Task: estimate the r2SCAN meta-GGA result for Rb3LiPu2O6 (space group C2/m, #12).
Answer: electron density of states mass 13 m_e, effective density of conduction states at 300 K 1.1e+21 per cm³, distance to the next conduction band of its spin 0.07 eV, distance to the conduction bottom of the other spin 1.15 eV, hole mass 2.5 m_e and hole density of states mass 2.4 m_e

Task: estimate the r2SCAN meta-GGA result for KBaPuO4 (space group I4mm, #107).
Answer: magnetic moment 0.00 μB per atom